{"compound": "ZnInScSe3(010) surface", "space_group": "#11", "system": "7.8 Å slab", "method": "HSEsol", "computed band gap [eV]": 2.0}
{"compound": "CoCuSn2", "space_group": "P-6m2", "system": "(11-20) surface, 8.0 Å film", "method": "HSE06", "computed band gap [eV]": 0.0}
{"compound": "HfAsP(100) surface", "space_group": "#129", "system": "3.6 Å slab", "method": "r2SCAN+SOC", "computed band gap [eV]": 0.6}
{"compound": "Ag3PSe4(100) surface", "space_group": "#31", "system": "15.7 Å slab", "method": "HSE06", "computed band gap [eV]": 1.9}
{"compound": "Sn4Ag3(001) surface", "space_group": "#12", "system": "5.5 Å slab", "method": "HSE06", "computed band gap [eV]": 0.0}
{"compound": "ordered Hf0.5Zr0.5Sb0.5As0.5(11-20) surface", "space_group": "#187", "system": "5.8 Å slab", "method": "HSE06", "computed band gap [eV]": 0.0}
{"compound": "In5ZnLa6", "space_group": "#65", "method": "HSE06", "computed band gap [eV]": 0.0}
{"compound": "Ho2SbO2", "space_group": "#139", "method": "PBEsol+U", "computed band gap [eV]": 0.0}